Calculated properties

compound & space group & system & theory & remark & result \\
\hline
RuPdNi2B2 (ruthenium palladium nickel boride) & Fmm2 & - & PBEsol+DMFT & - & long-time d-shell moment in the paramagnet (maximum over sites) 0.162 μB; largest instantaneous d-shell magnetic moment 1.528 μB; mass enhancement m*/m 1.336 \\
Ce3Ni2B2N3 & I4/mmm & +0.5% isotropic strain within the (001) plane & DFT-PBEsol & - & density of states N(E) averaged over approximately E_F ± 0.2 eV 1.101 states/eV per atom; strain energy E_s 0.779 meV per atom; avg. in-plane stress (+ = tension) 1.721 GPa \\
TiMnCo4 & F-43m & - & MN15-L & doubtful & density of states N(E) averaged over approximately E_F ± 0.2 eV 0.968 states/eV per atom; spin polarization P close to the Fermi level -59.69 %; maximum local spin moment 4.020 μB \\
GeAsSe & Pnna & - & CAM-B3LYP & - & calculated band-gap energy 5.10 eV \\
C10Br8N2 & P2_1/c & - & rVV10 & - & cell volume per atom 20.2 Å3/atom \\
RbAmO2F2 & R-3m & - & DFT-HSE06 & doubtful: the run may have ended in a false, metastable or unconverged electronic or spin state & calculated band-gap energy 2.65 eV \\
intermetallic Ni3In2Bi & P6/mmm & P6/mmm ordering, 33% unlike pairs & DFT-HSE06 & doubtful: a label or description may not fit the structure that was computed & density of states N(E) averaged over approximately E_F ± 0.4 eV 0.293 states/eV per atom \\
OsTlCl6 (osmium thallium chloride) & R-3m & - & GW (G0W0@r2SCAN) & - & calculated band-gap energy 2.16 eV \\